DFT results

When cubic Fe (No. 225) is calculated with DFT-PBE (remark: doubtful), the compression modulus is 284 GPa. In experiments on Fe (bcc, Im-3m), the bulk modulus is 172 GPa.
We ran SCC-DFTB (tight binding) on 3C-Ag and found that its compression modulus is 105 GPa. Experiment gives it a bulk modulus of 101 GPa.